Computed values

[r²SCAN+U] PaPuMoO6 (#163): μ_Pa = 0.08 μB, μ_Pu = 3.77 μB, μ_Mo = 1.65 μB
[r²SCAN] V5CrFe2 (#139): μ_Cr = 1.60 μB, μ_Fe = 2.18 μB
[r²SCAN] Sr2RhZrO6 (#12): μ_Rh = 0.50 μB
[r²SCAN] M'-YbTaO4: μ_Yb = 0.94 μB